First-principles data

## clean (111) facet of Cu, reaction HfCl4 → HfCl3* + Cl* at a full inhibitor layer of diethyl sulfide (bound by Et2S → C4H9S* + ½ H2; 2.7 per nm²), 1.48 nm² supercell
r²SCAN+rVV10 results
remark: the inhibitors move aside, over an unknown barrier
Bader charge of the reacting Cu atom at the transition state: 0.00 e
Bader charge of the reacting Hf atom at the transition state: 2.19 e
Bader charge of the reacting Cl atom at the transition state: -0.59 e